DFT results

According to rev-vdW-DF2, a lone Ni adatom on the H-terminated 4H-SiC(0001) surface, one H per top-layer Si (including reactive configurations with the surface) (remark: the same calculation in r2SCAN+rVV10 missed its lab check; it reacts with the surface, and a lower structure may well be missing; the program warned about an electronic state) has a −E_ads, relative to the free atom (positive for stable adsorption) of 3.03 eV.
At the r2SCAN+rVV10 level, a single Sn adatom on 1L-WS2 (adsorbed without reacting with the surface) (remark: this method missed its lab check) shows a −E_ads, relative to the free atom (positive for stable adsorption) of 1.01 eV.
At the PBEsol level, a single Al adatom on 1L-MoTe2 (adsorbed without reacting with the surface) (remark: the same calculation in r2SCAN+rVV10 missed its lab check) shows a −E_ads, relative to the free atom (positive for stable adsorption) of 1.57 eV.